Computed values

Task: estimate the PBE0@PBE result for MgZnO2 (space group R-3m) (-2.4% biaxial strain in the (0001) plane, other dimensions held).
Answer: calculated energy band gap 5.21 eV
In experiments on Mg0.5Zn0.5O (alloy), the band gap is 4.5 eV (film, metastable solid solution).